Calculated properties

- Ag4IrPt7Zr4 (space group C2, #5), pair in the far arrangement: optB88-vdW (remark: doubtful: it includes the strain energy of another functional's geometry) pair binding energy (negative = bound) 0.028 eV
- Au19Cu14Pt2 (space group P1, #1), pair in the close arrangement: SOGGA (remark: doubtful: it includes the strain energy of another functional's geometry) pair binding energy (negative = bound) 0.020 eV
- Ag3Rb3SbSe8 (space group P1, #1), pair in the middle configuration: DFT (r2SCAN) (remark: doubtful: the reference from which the result counts may be unsound) pair binding energy (negative = bound) 0.225 eV
- Cd15Mg6Sb2Te19 (space group Cm, #8), pair in the close arrangement: hybrid DFT (HSE06) (remark: doubtful: it includes the strain energy of another functional's geometry) pair binding energy (negative = bound) -0.819 eV
- In4NO7Sr2 (space group P1, #1), pair in the far arrangement: vdW-DF-C09 (remark: doubtful: it includes the strain energy of another functional's geometry) pair binding energy (negative = bound) 0.001 eV
- Mo15Sb10Si2 (space group Cm, #8), pair in the middle configuration: PET-OMat-S (machine-learned potential) pair binding energy (negative = bound) -0.064 eV
- As4Ga7HgP4 (space group P1, #1), pair in the close arrangement: GFN1-xTB (tight binding) pair binding energy (negative = bound) 0.055 eV
- Ga3In9SbSe11 (space group P3, #143), pair in the far arrangement: MACE-MPA-0+D3(BJ) (machine-learned potential) pair binding energy (negative = bound) -0.057 eV
- Ir6MoTa5 (space group Cm, #8), pair in the middle configuration: HSE12+SOC (remark: doubtful: it includes the strain energy of another functional's geometry) pair binding energy (negative = bound) 0.108 eV
- Ga7LiNb10 (space group P1, #1), pair in the middle configuration: hybrid DFT (HSE06) (remark: doubtful: it includes the strain energy of another functional's geometry) pair binding energy (negative = bound) 0.025 eV
- BrMo6S7 (space group R-3, #148), pair in the far arrangement: BEEF-vdW (remark: doubtful: it includes the strain energy of another functional's geometry) pair binding energy (negative = bound) -0.083 eV
- Be7Cu8Fe (space group Fd-3m, #227), pair in the far arrangement: DFT (r2SCAN) (remark: doubtful) pair binding energy (negative = bound) 0.209 eV
- Ni8CrIn7 (space group I4/mmm), close pair: DFT (r2SCAN) (remark: doubtful) pair binding energy (negative = bound) 0.198 eV
- Li8Na7PbS8 (space group C2/m, #12), pair in the close arrangement: PET-OMat-S (machine-learned potential) pair binding energy (negative = bound) 0.093 eV
- PdW15 (space group R-3m), far pair: EAM (force field) pair binding energy (negative = bound) -0.004 eV
- AsB24C5 (space group Cm, #8), pair in the middle configuration: DFT (r2SCAN) (remark: doubtful: the reference from which the result counts may be unsound) pair binding energy (negative = bound) 0.340 eV
- AlSeTe5Zn5 (space group P1, #1), pair in the close arrangement: AM05 (remark: doubtful: it includes the strain energy of another functional's geometry) pair binding energy (negative = bound) -0.715 eV
- ClHf3Se9TiZr, 2D sheet, pair in the close arrangement: DFT (r2SCAN) (remark: doubtful: it includes the strain energy of another functional's geometry) pair binding energy (negative = bound) 0.136 eV
- CdGa6N2P5 (space group Imm2, #44), pair in the close arrangement: r2SCAN+D3(BJ)-ATM (remark: doubtful: it includes the strain energy of another functional's geometry) pair binding energy (negative = bound) -0.602 eV
- Zr4Ni7PdSb4 (space group Pm), middle pair: PET-MAD-S 1.6 (machine-learned potential) pair binding energy (negative = bound) -0.033 eV
- La6Sc3Pd2Ir10Sb9 (space group C2), middle pair: PET-OMat-S (machine-learned potential) pair binding energy (negative = bound) -0.035 eV
- In7P8Y (space group P4/mmm, #123), pair in the far arrangement: hybrid DFT (HSE06) (remark: doubtful: it includes the strain energy of another functional's geometry) pair binding energy (negative = bound) -0.035 eV
- O12Sc7Sn (space group P1, #1), pair in the close arrangement: DFT-PBEsol (remark: doubtful: the reference from which the result counts may be unsound) pair binding energy (negative = bound) -0.984 eV
- AlGa5InSb7 (space group Cm, #8), pair in the far arrangement: PET-OMAD-S (machine-learned potential) pair binding energy (negative = bound) -0.016 eV